Computed values

r2SCAN on an unrelaxed geometry taken from a crystal predicts that gaseous Cr(C13H19)2 (C13H19 has SMILES C=C(C)[CH-]C1=CCC2CC1C2(C)C) (from the crystal with space group P212121, 8 formula units per primitive cell) has a relative energy of the S = 0 state with respect to the S = 1 state of 110 kJ mol⁻¹ and a relative energy of the S = 2 state with respect to the S = 1 state of 190 kJ mol⁻¹.